Simulation summary

Formula  Space group  System  Method  Result
SrRuNiSi2  I-4m2  -  DFT (LDA)  electronic DOS in a window of about ±0.2 eV centered on the Fermi energy 0.401 states/eV per atom
YHf2N3  P-3m1  +1% uniaxial strain along [0001]  DFT-HSE06  electronic DOS in a window of about ±0.2 eV centered on the Fermi energy 0.211 states/eV per atom; strain energy Es 1.564 meV/atom; tension-positive uniaxial stress 4.110 GPa
BaSi2  P6/mmm  -0.5% uniaxial strain along [11-20]  BEEF-vdW  electronic DOS in a window of about ±0.2 eV centered on the Fermi energy 0.634 states/eV per atom; average band velocity magnitude at EF 5.368 10⁵ m/s; strain energy Es -0.497 meV/atom; tension-positive uniaxial stress 0.298 GPa
Ni6SnSb  P-6m2  -  LDA (VWN)  electronic DOS in a window of about ±0.2 eV centered on the Fermi energy 0.655 states/eV per atom
BaCo2C2  I4/mmm  -  BLYP  electronic DOS in a window of about ±0.2 eV centered on the Fermi energy 0.338 states/eV per atom
MgHf2Rh  P4mm  at 6 GPa  HISS  electronic DOS in a window of about ±0.2 eV centered on the Fermi energy 0.372 states/eV per atom; average band velocity magnitude at EF 4.481 10⁵ m/s
Sr3CaLi2  P4/mmm  on the lattice of Sr3CaZn2  DFT-PBEsol  electronic DOS in a window of about ±0.2 eV centered on the Fermi energy 1.063 states/eV per atom; direction-averaged ωp 3.272 eV; unscreened plasma energy in the basal plane 3.360 eV; c-axis Drude plasma frequency 3.088 eV; direction-averaged ρλ 17.73 10⁻¹⁶ Ω m²; ρ0λ within the basal plane 17.07 10⁻¹⁶ Ω m²
cubic Mn2RuSn  F-43m  -1.5% biaxial strain in the (111) plane  optB86b-vdW+SOC  electronic DOS in a window of about ±0.2 eV centered on the Fermi energy 1.237 states/eV per atom; highest spin magnetic moment among all atomic sites 3.277 μB; maximum absolute m_orb over all atomic sites 0.047 μB